DFT results

formula	symmetry	system	functional	remark	result
AgH4MoNSe4	I-4, #82	-	vdW-DF-C09	-	mean atomic volume 17.3 A^3/atom
Hg4ZnSe2Te3	R3m	-	PET-OMat-S+D3(BJ) (machine-learned potential)	-	bulk modulus 43 GPa
NiC2N2SeS	Cm, #8	+3% uniaxial deformation along [010]	r2SCAN	-	magnetization M 0.29 μ_B/atom
Ta2Ru2CN3	Pmm2, #25	-	MACE-MPA-0 (machine-learned potential)	without LO-TO splitting	ω_max(Γ) 410 cm-1